CuAl2-type dimolybdenum boride, r2SCAN lattice parameters and atomic positions by r2SCAN + Boltzmann transport with a constant relaxation time (remark: this method missed its lab check on Hall coefficients for a constant mean free path; the lattice has imaginary phonons at 295 K in one or more functionals) => low-field ordinary Hall constant at 295 K for a field applied along the a direction (positive if hole-like) -2.04 ×10⁻¹⁰ m³/C, low-field ordinary R_H (295 K, H ∥ c) -1.45 ×10⁻¹⁰ m³/C, ordinary Hall coefficient R_0 in the weak-field limit at 295 K, averaged over directions (negative for electron-like carriers) -1.85 ×10⁻¹⁰ m³/C
an isolated pair of neutral Na and Ru atoms, lowest electronic state found, relative to the separate atoms by scalar-relativistic r2SCAN (remark: not checked against measurements) => interatomic potential energy U(r) at r = 1.1 Å 53.62 eV, interatomic potential energy U(r) at r = 1.2 Å 34.76 eV, interatomic potential energy U(r) at r = 1.3 Å 22.16 eV, interatomic potential energy U(r) at r = 1.4 Å 14.26 eV, interatomic potential energy U(r) at r = 1.5 Å 9.360 eV, interatomic potential energy U(r) at r = 1.6 Å 6.299 eV
the reaction Ti(C2H4)Cl3* → TiCl3* + C2H4* on Al-terminated γ-TiAl(110) by rev-vdW-DF2 (remark: this method missed its lab check) => activation barrier relative to the adsorbed reactant 0.61 eV
freestanding (011)-oriented monoclinic Hf0.5Zr0.5O2 (P21/c) thin film with a thickness of 16 cation layers, Hf planes alternating with Zr planes, no capping or adsorbates by one-shot HSE06 on r2SCAN+rVV10 orbitals and geometries (remark: this method missed its lab check; the k-mesh can miss a band edge) => depth of the bulk valence band maximum below the higher of the two surface vacuum levels 7.06 eV, ionisation energy I from bulk E_v at the face with lower E_vac 7.02 eV
gaseous InMe2(AsH3), name: (arsine)dimethylindium by binary-encounter-Bethe (BEB) theory on Hartree-Fock orbitals with an ωB97M-V threshold (remark: not checked against measurements) => total electron-impact ionization cross section at 50 eV 15.4 Å², total electron-impact ionization cross section at 70 eV 15.9 Å², total electron-impact ionization cross section at 100 eV 15.1 Å², total electron-impact ionization cross section at 200 eV 11.7 Å², total electron-impact ionization cross section at 500 eV 6.83 Å², total electron-impact ionization cross section at 1000 eV 4.15 Å²
reaction Mo(Cp)* + H* → Mo* + CpH* on Mo(110) by harmonic transition-state theory on rev-vdW-DF2 (remark: this method missed its lab check on barriers; the saddle is only one stage's, and another may be higher; the barrier may be far too high, as the path may not begin at the reactant's lowest pose; DFT didn't follow the whole path) => common logarithm of the rate constant of the forward reaction in s⁻¹ per site, at 200 °C and unit coverages 2.1, common logarithm of the rate constant of the forward reaction in s⁻¹ per site, at 300 °C and unit coverages 3.9, common logarithm of the rate constant of the forward reaction in s⁻¹ per site, at 400 °C and unit coverages 5.2, log₁₀(k_−1/s⁻¹), reverse step, per site with θ = 1 for each reacting adsorbate, T = 300 °C 10.8
Nb(N(CH3)2)3* dissociation to Nb(N(CH3)2)2* + N(CH3)2* on the Si termination of NbSi2(10-12) by harmonic transition-state theory on optB88-vdW//rev-vdW-DF2 (remark: the same calculation in rev-vdW-DF2 missed its lab check on barriers; the surface itself rearranges; the barrier may be too low, as DFT didn't follow the whole path) => log10(k_f/s⁻¹) at 200 °C 2.9, log10(k_f/s⁻¹) at 300 °C 4.7, log10(k_f/s⁻¹) at 400 °C 6.0, log₁₀(k_−1/s⁻¹), reverse step, per site with θ = 1 for each reacting adsorbate, T = 300 °C 2.2
clean TiN(100) surface, reaction HfCl4 → HfCl4* (between the inhibitors) at a full inhibitor layer of butanal (bound by butanal → C4H7O* + ½ H2; 5.6 per nm²), less one molecule per cell,, 1.78 nm² surface unit cell, gas-phase pressure of 10 Pa by transition-state theory on r2SCAN+rVV10 (remark: not checked against measurements; from a constrained structure, not a true saddle; the top may be a constrained point on the way into the layer; with estimated vibrations) => log10 of the net rate per site in s⁻¹ at 150 °C, ignoring competing reactions 1.7, log10 of the net rate per site in s⁻¹ at 250 °C, ignoring competing reactions 1.2, log10 of the net rate per site in s⁻¹ at 350 °C, ignoring competing reactions 0.9
wurtzite gallium nitride, point defect In_Ga, charge 0, atom: Ga with 4 N at 1.94 to 1.97 Å, 5.2 Å from the defect by r²SCAN => net Bader charge on Ga in the ground state 1.61 e, shift in the QTAIM atomic charge of Ga from its value in the defect-free crystal 0.00 e
lone Zr atom on a free-standing graphene membrane with a divacancy, 4 of its perimeter carbon atoms being replaced by O by rev-vdW-DF2 on r2SCAN+rVV10 geometries (remark: not checked against measurements; leaving the opening costs more) => cross-layer diffusion barrier starting at the landing site 1.33 eV
CH3N(ads) → CH2N(ads) + H(ads) on TiSi(210) by non-spin-polarized r2SCAN+rVV10//rev-vdW-DF2 (remark: the same calculation in rev-vdW-DF2 missed its lab check; these minima needn't be the lowest) => activation barrier of the forward step, referenced to the local minimum just before the saddle point 0.791 eV, barrier of the reverse reaction from the nearest minimum on the product side of the transition state 0.141 eV
the gas-phase dissociative electron attachment e⁻ + PFCl → PCl + F⁻ by PBE0-D3(BJ)//ωB97X-D3(BJ) (remark: not checked against measurements) => thermochemical threshold at 0 K 1.53 eV
near-interface hydrogen interstitial in Al2O3/4H-SiC(0001), 4.9 Å into the amorphous Al2O3 from interface 1, the Si face, (0001), of 4H-SiC against Al2O3, bonded to 1 O at charge +1, bonded to 2 Al at charge -1 by r²SCAN (remark: one site in one model; its depth differs with its charge; the same calculation in HSE06 missed its lab check) => Fermi level above the 4H-SiC VBM at which charge states +1 and -1 have equal formation energy 1.50 eV
otherwise H-covered Si(111), reaction H2O(g) → OH* + H* (dissociative adsorption) at two neighbouring top atoms (bare Si and bare Si), 1.15 nm² cell by r2SCAN+rVV10 (remark: not checked against measurements) => reactant adsorption energy (negative if bound) -0.80 eV, energy change on going from the separated reactants to the product -2.92 eV
silicon-rich hydrogenated amorphous silicon nitride (SiN:H) with 13% H (modelled as Si52N56H16), reaction Si-N + H2O → Si-OH + H-N of one molecule with one Si-N bond, at one 1.75 Å bond picked as typical, with the attacked Si bonded to 1 H and 3 N, and the leaving N to 3 Si at angles of 108° and 125° to the bond, with the molecule beside it, before it reacts by r2SCAN+rVV10 (remark: the glass is a bond-switching model; other bonds change too) => Bader effective charge of the Si being attacked 3.00 e, Bader charge on the leaving N atom -2.33 e, net atomic charge of the molecule's O from Bader analysis -1.30 e, QTAIM charge of the transferred H atom 0.63 e
hydroxyl-covered (0001) face of alpha-Al2O3 bearing 15.3 bridged OH groups per square nanometre, Nb atom (bonded to 5 F, and to O of the surface) of intact adsorbed NbF5, adsorption density 0.73 nm⁻² by r2SCAN+rVV10 (remark: a bond of the surface opens) => smallest bond length d(Nb–F) 1.86 Å, longest Nb-F bond distance 1.92 Å, distance from adsorbate Nb to the bonded surface O atom 2.12 Å, height z (z = 0 at the top heavy atom of the adsorbate-free surface) 2.5 Å
Rh–In pair (neutral atoms, isolated), lowest state identified, spin-unrestricted SCF by scalar-relativistic MP2 (remark: unlike r2SCAN's) => net number of unpaired spins at a separation of 1 Å 0.00, net number of unpaired spins at a separation of 1.2 Å 0.00
gas-phase reaction dmbd → CH3C(CH2)CCH2 + CH3, dmbd: 2,3-dimethylbutadiene by ωB97M(2)//PBE0-D3(BJ) => enthalpy change for the reaction at 298 K 392.1 kJ mol⁻¹
amorphous-phase In2O3, In atom (with a share of the trapped electrons; neighbours O at 2.08, 2.11, 2.19 and 2.45 Å; nearest metal In at 2.73 Å; 3.54 Å from the defect) at interstitial H (charge -1; as a hydroxyl; nearest metals In at 2.6 Å, In at 2.7 Å, In at 2.8 Å, In at 2.9 Å and In at 3.0 Å) by LAK ΔSCF on r2SCAN geometries (remark: not checked against measurements; a learned potential made the glass; metals trap two of the electrons, and in HSE06 such forms are almost never as stable as charge +1; includes a lasting rearrangement of the glass; without the cell's charged background, about 0.2 eV higher per unit of positive charge) => ΔE_B(In 3d) with respect to the pristine-film In average -0.07 eV
InGaZnO4 quenched into the amorphous state at 3 K ps⁻¹, In atom (neighbours O at 2.04, 2.14, 2.28, 2.41 and 2.58 Å; H at 1.78 Å; nearest metal In at 3.14 Å; 1.78 Å from the defect) at an O vacancy holding one H (charge -1; as H on metal; the missing O was bonded to 2 In and 1 Zn; nearest metals Zn at 1.4 Å, Ga at 1.5 Å, In at 2.4 Å, Zn at 2.9 Å and Zn at 3.5 Å) by r2SCAN ΔSCF (remark: not checked against measurements; a learned potential made the glass; metals trap two of the electrons, and in HSE06 such forms are almost never as stable as charge +1; without the cell's charged background, about 0.2 eV higher per unit of positive charge) => ΔE_B(In 3d) with respect to the pristine-film In average 0.22 eV
gas-phase reaction of Co(CO)3 with N2H4 giving the oxidative-addition product Co(NH2)2(CO)3 by ωB97X-D3(BJ) => first reactant's Hirshfeld charge on cobalt 0.06 e, reactive nitrogen–nitrogen bond length in the second reactant 1.42 Å, N-N Mayer bond order (reacting bond, second reactant) 1.08, second reactant's Hirshfeld charge on the reaction-site nitrogen atom -0.23 e
FCC Al grain boundary (Σ9, asymmetric tilt, axis [1-10], planes (771)/(-5-57)) by RPBE (remark: the same calculation in r2SCAN missed its lab check) => grain-boundary energy, γ_GB 0.446 J/m²
ligand-exchange pathway from WF6 + TiCl4 to WClF5 + TiCl3F in the gas phase by PBE0-D3(BJ)//ωB97X-D3(BJ) (remark: not checked against measurements) => singlet TS enthalpy at 298 K with respect to the isolated reactants (step 1 of 2) 58.4 kJ mol⁻¹
monoclinic hafnium oxide, nearest-neighbor F_O–V_O pair, charge +1, on the O site with 4 Hf at 2.14 to 2.25 Å and the O site with 3 Hf at 2.04 to 2.14 Å, atom: Hf with 5 O at 2.04 to 2.19 Å and 1 F at 2.15 Å, 2.1 Å from the defect by r2SCAN ΔSCF (remark: such values missed their lab check, which had only other elements; the frozen core may make Hf's shifts 10 to 20% too large) => Hf 4f core-level binding energy shift from the defect-free crystal -0.12 eV, Hf 4f BE shift due to initial-state effects, relative to the perfect lattice 0.28 eV, final-state contribution to the Hf 4f core-level shift relative to the perfect crystal -0.40 eV